Simulation summary

formula; symmetry; system; theory; remark; result
hexagonal Zr2RuC; P6_3/mmc; -; PET-MAD-S 1.6 (machine-learned potential); without LO-TO splitting; highest phonon wavenumber at q = 0 (without LO–TO splitting) 539 cm⁻¹
tetragonal VWC; I-4m2; -; PBEsol; without LO-TO splitting; highest phonon wavenumber at q = 0 (without LO–TO splitting) 847 cm⁻¹
cubic Sn2SiO4; Fd-3m; -; PBEsol; -; "shear modulus (VRH average) 26.18 GPa; polycrystalline Young's modulus (Hill) 73.67 GPa; elastic tensor component C11 182.8 GPa; elastic tensor component C12 106.0 GPa; elastic tensor component C44 20.17 GPa; Poisson's ratio (Hill) 0.407"
WC-type ZrTe; -; uniaxial strain ∥ [0001]: -2.4%; PBEsol; -; "near-Fermi-level density of states (DOS, window half-width ≈ 0.2 eV) 0.166 states/eV per atom; mean Fermi speed 3.015 10⁵ m/s; energy relative to the unstrained structure 5.448 meV/atom; uniaxial stress (tension positive) -3.079 GPa"